Calculated properties

the gas-phase ligand exchange Hf(N(CH3)2)4 + Zn(C2H5)2 → Hf(N(CH3)2)3(C2H5) + Zn(N(CH3)2)(C2H5) by ωB97X-D3(BJ) → interatomic distance R(Hf-C) of the newly created bond in the first product 2.26 Å, Mayer bond order of the new Hf-C bond in the first product 0.99, partial atomic charge (Hirshfeld) on Hf in product 1 0.68 e, interatomic distance R(Zn-N) of the newly created bond in the second product 1.82 Å, Zn-N Mayer BO (bond formed, product 2) 0.98, Hirshfeld partial charge q(Zn) in the second product 0.50 e